Simulation summary

LAK on r²SCAN geometries run on amorphous Ga-Zn oxide (Ga:Zn = 1:2), Zn atom (with a share of the trapped electrons; neighbours O at 2.00, 2.18 and 2.30 Å; nearest metal Zn at 2.44 Å; 2.8 Å from the defect) at an O vacancy holding one H (charge -1; as H on metal; the missing O was bonded to 1 Ga and 3 Zn; nearest metals Ga at 1.8 Å, Zn at 2.1 Å, Zn at 2.2 Å, Zn at 2.8 Å and Zn at 3.2 Å) (remark: such values missed their lab check; a learned potential made the glass; metals trap two of the electrons, and in HSE06 such forms are almost never as stable as charge +1) finished: C_Q(⁶⁷Zn) = -29.2 MHz, EFG tensor asymmetry = 0.59
DFT (r2SCAN) run on amorphous GaZnO_x (Ga/Zn = 1/5), Zn atom (bonded to 4 O at 1.92 to 2.05 Å), defect-free, melt-quenched sample 3 (remark: such values missed their lab check; a learned potential made the glass) finished: C_Q(⁶⁷Zn) = -18.8 MHz, EFG tensor asymmetry = 0.79